## P4/mmm NbIr(100) on F-43m BP(110)
r2SCAN+rVV10 with HSE06 band edges results
remark: this method failed a lab check: a barrier's change between two metals on one substrate
barrier height Φ$_{Bn}$: 1.32 eV
barrier height Φ$_{Bp}$: 0.63 eV

## boron replacing germanium or silicon at the interface of CoSi$_2$(001) on Si$_{0.5}$Ge$_{0.5}$(001), at a coverage of 1.62 × 10¹⁴ atoms cm⁻²
HSE results
remark: another sort of site lies lower; the Fermi level reaches a band edge; an idealized interface; the same calculation in r2SCAN failed its lab check
Schottky barrier height for electrons, φ$_{Bn}$: 0.94 eV
p-type Schottky barrier height: -0.01 eV